{"compound": "Ir2Rh(001) surface", "space_group": "Immm, No. 71", "system": "8.1 Å thick film", "method": "r²SCAN", "electron work function [eV]": 4.8}
{"compound": "Nb6WPd", "space_group": "I4/mmm", "system": "(100) surface, 11.4 Å film", "method": "PBEsol", "electron work function [eV]": 4.4}
{"compound": "VRh5", "system": "slab model of the (010) surface, ≈11 Å thick, Rh → Ir substitution at the outermost Rh sites", "method": "optB88-vdW", "electron work function [eV]": 5.5}
{"compound": "Ir2PdSi2(100) surface", "space_group": "P4/mbm, No. 127", "system": "7.0 Å thick film", "method": "PBEsol", "electron work function [eV]": 5.1}
{"compound": "TaMo2S6", "system": "atomically thin sheet", "method": "PBEsol", "electron work function [eV]": 5.8}
{"compound": "ScPt2In", "space_group": "P4/mmm", "system": "(110) surface, 21.9 Å film", "method": "r2SCAN+SOC", "electron work function [eV]": 4.3}
{"compound": "Ti3Pt2NiGe3", "space_group": "P3m1", "system": "(11-20) surface, 6.2 Å film", "method": "r2SCAN+rVV10", "electron work function [eV]": 4.4}
{"compound": "LaPtI", "system": "S substituting for I in a sheet, 1 in 8", "method": "r²SCAN", "remark": "doubtful", "electron work function [eV]": 4.9}
{"compound": "Sr2PdAl(11-20) surface", "space_group": "R3m, No. 160", "system": "17.4 Å thick film", "method": "HSE06", "electron work function [eV]": 2.9}
{"compound": "Y3CuGa2Al3(10-10) surface", "space_group": "P-62m, No. 189", "system": "6.0 Å thick film", "method": "vdW-DF2", "electron work function [eV]": 3.7}
{"compound": "inverse trirutile Cr2WO6(100) surface", "space_group": "P4_2/mnm, No. 136", "system": "6.8 Å thick film", "method": "PBEsol", "remark": "not the ground state", "electron work function [eV]": 5.4}
{"compound": "PtAu(10-10) surface", "space_group": "P6_3/mmc, No. 194", "system": "14.5 Å thick film", "method": "MVS", "electron work function [eV]": 5.2}
{"compound": "Ti3Mo2Pt(010) surface", "space_group": "Cmmm, No. 65", "system": "13.2 Å thick film", "method": "r²SCAN", "electron work function [eV]": 4.3}
{"compound": "Hf5Zn(010) surface", "space_group": "Cmmm, No. 65", "system": "19.4 Å thick film", "method": "PBEsol", "electron work function [eV]": 4.1}
{"compound": "Fe2Rh6B(111) surface", "space_group": "Fm-3m, No. 225", "system": "17.9 Å thick film", "method": "HSE06", "remark": "doubtful", "electron work function [eV]": 4.6}
{"compound": "Hf6FeNi(100) surface", "space_group": "I4/mmm, No. 139", "system": "11.2 Å thick film", "method": "HSE06", "electron work function [eV]": 3.8}
{"compound": "MgNi5", "system": "slab model of the (010) surface, slab thickness of about 11 Å", "method": "PBEsol", "electron work function [eV]": 4.9}
{"compound": "Ti2GaGe3", "system": "slab model of the (010) surface, roughly 11 angstroms thick, using the ordered phase's crystallographic axes, outermost titanium atoms replaced by niobium", "method": "PBEsol", "electron work function [eV]": 4.6}
{"compound": "Ti4NbN4", "space_group": "I4/m", "system": "(100) surface, 10.0 Å film", "method": "r2SCAN+rVV10", "electron work function [eV]": 2.9}
{"compound": "Ba2As", "system": "slab model of the (100) surface, ≈10 Å thick, Ba → Sr substitution at the outermost Ba sites", "method": "PBEsol", "electron work function [eV]": 2.1}
{"compound": "IrRh2NiAl4(10-10) surface", "space_group": "R-3m, No. 166", "system": "4.8 Å thick film", "method": "r2SCAN+rVV10", "electron work function [eV]": 4.8}
{"compound": "Mg2ScZn", "space_group": "I4/mmm", "system": "(100) surface, 6.8 Å film", "method": "r²SCAN", "electron work function [eV]": 3.7}
{"compound": "ZrAu2(100) surface", "space_group": "I4/mmm, No. 139", "system": "3.5 Å thick film", "method": "r2SCAN+SOC", "electron work function [eV]": 4.8}
{"compound": "CrMnSe4", "space_group": "P2/m", "system": "sheet, 1 layer", "method": "r²SCAN", "electron work function [eV]": 5.8}